Task: estimate the r2SCAN+rVV10 shifted to the HSE06 gap result for Ba₈SrSb₆ in R3̄, #148.
Answer: refractive index n (λ → ∞) 2.95, high-frequency dielectric constant 8.72, n at 589 nm 3.26, birefringence Δn at long wavelengths 0.116, birefringence at a wavelength of 589 nm 0.029 and absorption threshold for vertical transitions at α = 1 μm⁻¹ 1.23 eV

Q: What does r2SCAN+rVV10 give for dipotassium terephthalate in P2₁/c, #14?
A: The elastic tensor component C11 is 89.1 GPa, the elastic tensor component C12 is 22.9 GPa, the elastic tensor component C13 is 25.1 GPa, the elastic tensor component C22 is 25.9 GPa, the elastic tensor component C23 is 17.7 GPa and the elastic tensor component C33 is 31.4 GPa.

Q: What does r2SCAN give for ordered AgGa₀.₅Al₀.₅ in R3m, #160?
A: The plasma frequency is 7.72 eV, the rms electron group velocity at E_F is 11.5 ×10⁵ m/s, the bulk resistivity × electron mean free path is 9.96 ×10⁻¹⁶ Ω m², the minimum plasma energy ħω_p is 7.19 eV, the ω_p,max is 7.97 eV and the ρλ along the most favorable axis is 9.04 ×10⁻¹⁶ Ω m².

Task: estimate the r2SCAN result for Y₃Rh₇Si₄ in C2/m, #12.
Answer: real part of the relative permittivity at 633 nm -0.20 and imaginary part of the dielectric constant at a wavelength of 633 nm 23

Task: estimate the r2SCAN shifted to the HSE06 gap result for Cs₂Rb₅Au₃O₂ in I4/mmm, #139.
Answer: calculated onset energy in excess of the band gap E_g 0.08 eV, absorption threshold for vertical transitions at α = 10 μm⁻¹ 3.89 eV, direct absorption coefficient at 589 nm 6.2 per μm and ideal solar conversion efficiency of a 0.5 micron thick PV cell without phonon-assisted absorption 29.0 %

Task: estimate the r2SCAN result for Pd₅ZnAl₂ in I4/mmm, #139.
Answer: ρλ product along the least favorable axis 12.6 ×10⁻¹⁶ Ω m²

Q: What does r2SCAN shifted to the HSE06 gap give for alpha-Na₂CuP₂O₇?
A: The refractive index n (λ → ∞) is 1.58, the high-frequency dielectric constant is 2.48, the n at 589 nm is 1.59, the birefringence Δn at long wavelengths is 0.070, the birefringence at a wavelength of 589 nm is 0.082 and the Abbe coefficient is 45.

Task: estimate the r2SCAN result for AcRuSiH in P4/nmm, #129.
Answer: reflection dip wavelength λ_dip 700 nm and reflectance at the dip 35 %

Q: What does r2SCAN give for La₁₁Cu₄Zn₉ in Cmmm, #65?
A: The plasma frequency is 2.23 eV, the rms electron group velocity at E_F is 2.39 ×10⁵ m/s, the bulk resistivity × electron mean free path is 26.5 ×10⁻¹⁶ Ω m², the minimum plasma energy ħω_p is 1.58 eV, the ω_p,max is 2.69 eV and the ρλ along the most favorable axis is 19.0 ×10⁻¹⁶ Ω m².

Q: What does r2SCAN+rVV10 give for PbZnIn2Br6 in R-3?
A: The energy above the convex hull is 78 meV/atom, the E_coh per atom is 2.74 eV per atom, the ρ is 5.11 g/cm³ and the formation enthalpy with spin-orbit coupling is -0.809 eV per atom.

Q: What does r2SCAN give for Sr₂Pt₃AuGe₄ in P4̄m2, #115?
A: The imaginary part of the dielectric constant due to interband transitions at 0.5 eV is 52, the imaginary part of the dielectric constant due to interband transitions at 0.75 eV is 44, the imaginary part of the dielectric constant due to interband transitions at 1 eV is 38, the imaginary part of the dielectric constant due to interband transitions at 1.25 eV is 24, the imaginary part of the dielectric constant due to interband transitions at 1.5 eV is 20 and the imaginary part of the dielectric constant due to interband transitions at 2 eV is 12.

Q: What does r2SCAN give for Sr₂Ni₃IrSn₄ in P4̄m2, #115?
A: The magnetic moment per atom is 0.05 μB/atom.

Q: What does r2SCAN give for Ti₃VRh₂ in Cmmm, #65?
A: The density of states at the Fermi energy is 0.50 per eV per atom.

Task: estimate the HSE06 result for Na₄NdSm₃Se₈ in R3̄m, #166 (remark: 4f levels left out).
Answer: calculated electronic band gap 2.53 eV

Q: What does r2SCAN+rVV10 give for C₁₅H₁₂S₄ in P2₁2₁2, #18?
A: The ΔE_f is 0.05 eV per atom.

Q: What does r2SCAN give for RbAuH₃ in I4/mmm, #139?
A: The energy above the convex hull is 4 meV/atom, the E_coh per atom is 2.48 eV per atom, the ρ is 5.85 g/cm³ and the formation enthalpy with spin-orbit coupling is -0.252 eV per atom.

Task: estimate the r2SCAN shifted to the HSE06 gap+SOC result for Sr₄Bi₂S in Cmce, #64.
Answer: index of refraction for a-polarized light (589 nm) 3.47, refractive index along the b axis at 589 nm 3.27 and RI at 589 nm (along c) 3.26

Q: What does r2SCAN+U give for La₅NiFe₄O₁₅ in C2/m, #12?
A: The magnetization is 0.23 T and the spin polarization at E_F is 100 %.

Q: What does r2SCAN give for NaCa₃RhO₆ in R3̄c, #167?
A: The electron effective mass in the ab plane is 6.5 mₑ and the electron effective mass along c is 12 mₑ.

Q: What does r2SCAN give for Pt2AgZn in R-3m?
A: The ρλ product along the least favorable axis is 11.7 ×10⁻¹⁶ Ω m².

Task: estimate the r2SCAN result for LaIr2P2 in I4/mmm.
Answer: volume 17.7 A^3/atom

Task: estimate the r2SCAN result for Na2Cr2HfS6 in C2/m.
Answer: E(VB) − E(VB−1) in the spin channel of the valence-band maximum 0.00 eV

Q: What does r2SCAN give for ordered W₂.₅Mo₀.₅Cr₂ in P4/mmm, #123?
A: The EFG tensor eigenvalue V_zz for Mo is 3.40 ×10²¹ V/m², the Mo quadrupolar asymmetry parameter η_Q is 0.00, the unsigned quadrupole coupling constant (QCC) of Mo is 1.81 MHz and the position of the highest-frequency peak in the molybdenum NQR spectrum is 0.543 MHz.

Q: What does r2SCAN+rVV10 give for C22H16Cl2CuN8O8 in P-1?
A: The calculated minimum direct band gap is 1.88 eV.

Task: estimate the r2SCAN+rVV10 result for potassium calcium triiodide in Cmcm, #63.
Answer: hole effective mass along [001] 1.5 mₑ, effective mass of holes in the b direction 1.7 mₑ and hole effective mass along [100] 1.9 mₑ

Q: What does r2SCAN give for Mg₂IrAl₃ in P6₃/mmc, #194?
A: The interband ε_2 averaged over 800–2500 nm is 31.

Task: estimate the r2SCAN+rVV10 result for CsLiSr2I6 in R3.
Answer: calculated electronic band gap 4.47 eV

Q: What does r2SCAN+rVV10 give for Y₈InSb₃Te₄ in R3̄m, #166?
A: The 4d-projected electron count per Y site in the occupied bands is 2.1, the DOS-weighted average of E − E_F over occupied Y 4d states is -2.95 eV, the 5s-projected electron count per In site in the occupied bands is 1.2, the DOS-weighted average of E − E_F over occupied In 5s states is -5.58 eV, the 5p-projected electron count per In site in the occupied bands is 2.6 and the DOS-weighted average of E − E_F over occupied In 5p states is -1.24 eV.

Task: estimate the r2SCAN+rVV10 result for La₆Ge₃SeS₂ in C2/m, #12.
Answer: volume 28.7 A^3/atom

Task: estimate the r2SCAN+rVV10 result for InSbS₃ in C2/m, #12.
Answer: ρ 4.53 g/cm³

Task: estimate the r2SCAN result for SrPtIn in P6̄2m, #189.
Answer: mean Bader charge on strontium atoms 1.36 e, mean Bader charge on platinum atoms -1.53 e and mean Bader charge on indium atoms 0.18 e

Task: estimate the r2SCAN result for Ti₈C₄N₃ in C2/m, #12.
Answer: Ti 3d PDOS at E_F (states/eV/Ti atom) 0.45, C 2p PDOS at E_F (states/eV/C atom) 0.091 and N 2p PDOS at E_F (states/eV/N atom) 0.087